hydroxylated monoclinic ZrO₂(1̄11) surface (4.5 bridging OH/nm²), O atom (in C5H7O2; bonded to C, and to 2 Zr of the surface) of reacted acetylacetone (enol) (split into C5H7O2 (on Zr) and H (on O)), coverage 0.75 × 10¹⁴ cm⁻² by r²SCAN ΔSCF on r²SCAN+rVV10 geometries (remark: not checked against measurements; other products may be lower) -> O 1s binding energy shift relative to O bonded to C in gas-phase acetylacetone -0.76 eV, initial-state part of the O 1s shift (relative to O bonded to C in gaseous Hacac) 0.80 eV, final-state (screening) part of the O 1s shift (relative to O bonded to C in gaseous Hacac) -1.56 eV
wurtzite AlN (P63mc), interstitial H, charge -1 by PBEsol -> on-site IFC of H (softest axis) 6.2 eV/Å², on-site force constant of H along the intermediate principal axis 9.6 eV/Å², on-site IFC of H (stiffest axis) 9.6 eV/Å²